{"compound": "V4Nb2O9", "space_group": "Pbcn", "method": "r2SCAN+U with independent particles and r2SCAN+U's gap, where absorption reaches 1 per μm", "photon energy at which the absorption coefficient reaches 1 μm⁻¹ [eV]": 1.17}
{"compound": "NaCsSb", "space_group": "C2/m", "method": "HSE06", "calculated direct gap Eg^dir [eV]": 0.63, "calculated E_gap with SO coupling [eV]": 0.21}